First-principles data

reaction Ir(CH2CHCHCH2)(Cp)* → Ir(cyclo[CCHCHCHCH])(CH2CHCHCH2)* + H* on Ir(111) precovered with 1.9 (Cp) per nm², slab cell with a surface area of 1.61 nm²
functional: rev-vdW-DF2
remark: the layer has a lower arrangement that the search missed
transition-state C–H bond length for the bond being broken: 1.42 Å
imaginary frequency of the transition state (magnitude, rigid slab): 613 cm^-1
total net Bader charge of the adsorbed species in the TS geometry: -0.04 e
ΔE_ZPE‡ for the forward reaction: -0.19 eV